Calculated properties

| compound | symmetry | functional | result |
|---|---|---|---|
| HfP2S6 | R3, no. 146 | DFT-HSE06 | calculated layer band gap 3.12 eV |
| NpSnBr6 | C2/m, no. 12 | r²SCAN+rVV10 | calculated layer band gap 1.13 eV; calculated layer least direct gap 1.16 eV; calculated layer band gap with spin-orbit coupling 1.10 eV |
| Pt2Te3S | C2/m | DFT-HSE06 | calculated layer band gap 0.80 eV |
| YVSe2S2 | P-1, no. 2 | DFT-HSE06 | calculated layer band gap 2.03 eV |
| PtSnS4 | P2/m, no. 10 | DFT-HSE06 | calculated layer band gap 2.13 eV |
| Mg3(PO4)2·8H2O | C2/c | DFT-HSE06 | calculated layer band gap 6.41 eV |
| Na2PbCl6 | R-3 | DFT-HSE06 | calculated layer band gap 3.32 eV |
| IrV2S6 | P-1, no. 2 | DFT-HSE06 | calculated layer band gap 1.56 eV |